Relaxed structures from a DFT study of the reaction N-H* + SiH2(NEt2)2 → N-SiH2(NEt2)* + HNEt2 (first ligand exchange) on TiN(111), with a full layer of NH in the places of the next N

They can include metastable forms and reference structures, such as a clean host or a free molecule. Learned potentials proposed many of the starting structures, and made any amorphous part.

A slab (C4H23N49O12SiTi48), relaxed in r2SCAN+rVV10 with the first 48 atoms held:
137
Lattice="10.3475 0 0 -5.1737 8.9612 0 0 0 30" pbc="T T F"
O 1.725 0 6
O 6.898 0 6
O -0.862 1.494 6
O 4.311 1.494 6
O 1.725 2.987 6
O 6.898 2.987 6
O -0.862 4.481 6
O 4.311 4.481 6
O -3.449 5.974 6
O 1.725 5.974 6
O -0.862 7.468 6
O 4.312 7.468 6
Ti 3.449 0 6.95
Ti 8.623 0 6.95
Ti 0.862 1.494 6.95
Ti 6.036 1.494 6.95
Ti -1.725 2.987 6.95
Ti 3.449 2.987 6.95
Ti 0.862 4.481 6.95
Ti 6.036 4.481 6.95
Ti -1.725 5.974 6.95
Ti 3.449 5.974 6.95
Ti -4.311 7.468 6.95
Ti 0.862 7.468 6.95
N 0 0 8.169
N 5.174 0 8.169
N 2.587 1.494 8.169
N 7.761 1.494 8.169
N 0 2.987 8.169
N 5.174 2.987 8.169
N -2.587 4.481 8.169
N 2.587 4.481 8.169
N 0 5.974 8.169
N 5.174 5.974 8.169
N -2.587 7.468 8.169
N 2.587 7.468 8.169
Ti 1.725 0 9.389
Ti 6.898 0 9.389
Ti -0.862 1.494 9.389
Ti 4.311 1.494 9.389
Ti 1.725 2.987 9.389
Ti 6.898 2.987 9.389
Ti -0.862 4.481 9.389
Ti 4.311 4.481 9.389
Ti -3.449 5.974 9.389
Ti 1.725 5.974 9.389
Ti -0.862 7.468 9.389
Ti 4.312 7.468 9.389
N 3.455 0.002 10.612
N 8.624 -0.001 10.611
N 0.869 1.499 10.61
N 6.032 1.497 10.613
N 3.449 2.99 10.614
N 8.62 2.985 10.609
N 0.859 4.474 10.613
N 6.026 4.483 10.611
N -1.725 5.972 10.609
N 3.447 5.976 10.613
N -4.305 7.47 10.606
N 0.866 7.462 10.613
Ti 0.012 0.001 11.82
Ti 2.599 1.492 11.831
Ti 7.752 1.491 11.841
Ti -0.016 2.975 11.839
Ti 5.169 2.989 11.844
Ti 2.579 4.486 11.839
Ti 7.744 4.476 11.809
Ti -0.004 5.968 11.835
Ti 5.174 5.995 11.834
Ti -2.575 7.468 11.838
Ti 2.587 7.478 11.836
Ti 0.018 8.95 11.832
N 1.725 0.001 13.047
N -0.857 1.488 13.042
N -0.852 4.475 13.044
N 6.9 5.97 13.041
N -0.861 7.47 13.047
N 4.307 1.51 13.058
N 1.728 2.99 13.055
N 6.902 2.984 13.052
N 4.304 4.489 13.057
N 1.721 5.981 13.056
N 4.305 7.456 13.052
N 1.724 8.953 13.066
Ti 8.685 0.041 14.198
Ti 3.448 0.005 14.274
Ti 0.873 1.496 14.278
Ti 6.041 1.485 14.294
Ti -1.723 2.987 14.275
Ti 6.052 4.478 14.27
Ti 3.456 5.919 14.311
Ti -1.734 5.967 14.263
Ti 0.812 7.45 14.263
Ti -4.304 7.474 14.282
Ti 3.428 3.043 14.381
Ti 0.92 4.483 14.36
N 0.006 0 15.347
N 2.591 4.515 15.303
N -0.038 5.967 15.339
N 5.198 5.98 15.332
N -2.585 7.467 15.346
N 2.59 1.488 15.362
N 7.771 1.458 15.362
N -0.009 2.979 15.356
N 5.19 2.984 15.363
N 7.762 4.472 15.352
N -0.005 8.953 15.357
N 2.509 7.429 15.638
H 2.434 8.429 15.904
H 5.195 5.946 16.345
H 10.322 0.034 16.36
H 2.567 1.486 16.376
H 7.855 1.581 16.366
H 0.019 2.991 16.371
H 5.185 3.034 16.377
H -2.575 4.488 16.367
H -0.049 5.968 16.352
H -2.586 7.455 16.361
H -0.067 8.938 16.369
Si 2.538 6.793 17.277
H 6.138 1.334 17.626
H 1.357 5.963 17.605
H 3.785 6.064 17.605
H 4.551 8.247 18.327
H 8.93 0.849 18.384
N 2.492 8.105 18.403
H 0.433 8.015 18.572
C 6.161 1.131 18.7
C 3.718 8.786 18.791
C 1.255 8.615 18.976
H 5.2 1.428 19.125
H 6.927 1.768 19.147
H 1.239 8.45 20.063
C 3.95 8.839 20.296
H 10.094 0.331 20.512
H 3.933 7.834 20.721
H 8.363 0.474 20.803
